{"compound": "Ag1 Hf1 Si1", "space_group": "P6̄m2", "method": "r2SCAN", "states at the Fermi level [per eV per atom]": 0.49}
{"compound": "Ba1 Bi1 Rh1 Sb1", "space_group": "Cmcm", "method": "r2SCAN+rVV10", "states at the Fermi level [per eV per atom]": 0.47}
{"compound": "Au1 Ge4 Rh2", "space_group": "R3̄m", "method": "r2SCAN", "states at the Fermi level [per eV per atom]": 0.41}
{"compound": "Fe2 Ir9 Ru1", "space_group": "P4/mmm", "method": "r2SCAN", "states at the Fermi level [per eV per atom]": 0.77}